r2SCAN+U+rVV10 gives CrF3·9H2O (R3) a 15 component of the elastic stiffness tensor in Voigt notation of 3.3 GPa.

r2SCAN meta-GGA gives BaRh2Si9 (C2/c) a 44 component of the elastic stiffness tensor in Voigt notation of 72.8 GPa, a 55 component of the elastic stiffness tensor in Voigt notation of 82.0 GPa, a 66 component of the elastic stiffness tensor in Voigt notation of 78.4 GPa, a 15 component of the elastic stiffness tensor in Voigt notation of 1.9 GPa, a 25 component of the elastic stiffness tensor in Voigt notation of -2.2 GPa and a 35 component of the elastic stiffness tensor in Voigt notation of -3.5 GPa.